Compound & Space group & System & Functional & Remark & Result \\
\hline
intermetallic PrMg$_5$ & #191 & point defect H$_{\mathrm{i}}$ & revTPSS & in a cell of 12 atoms & E$_b$ of one added H atom 0.34 eV; V(host + one H atom) − V(host) -1.3 Å^3 \\
Mn3C2 & R-3c & interstitial H & r2SCAN meta-GGA & - & E$_b$ of one added H atom -0.53 eV; V(host + one H atom) − V(host) 0.6 Å^3; net spin moment change of the simulation cell after inserting one hydrogen atom -0.28 Bohr magnetons; drop in the cell's total magnetization with one H atom added 0.28 Bohr magnetons \\
Ru$_2$P (ruthenium phosphide) & #62 & point defect H$_{\mathrm{i}}$ & r2SCAN meta-GGA & in a cell of 24 atoms & E$_b$ of one added H atom -0.81 eV; V(host + one H atom) − V(host) 4.7 Å^3 \\
Ge4 Nd1 Ni6 & P-6m2 & interstitial H & r2SCAN meta-GGA & 4f moments left out & E$_b$ of one added H atom -0.55 eV; V(host + one H atom) − V(host) 3.1 Å^3; net spin moment change of the simulation cell after inserting one hydrogen atom 0.00 Bohr magnetons \\